With DFT-r2SCAN, we obtain for Ba$_3$Ga$_2$N$_4$ (#52) (temperature: 1000, phases: crystal) a crystal volume V at T = 1000 K from ab initio MD of 18.97 Å3/atom.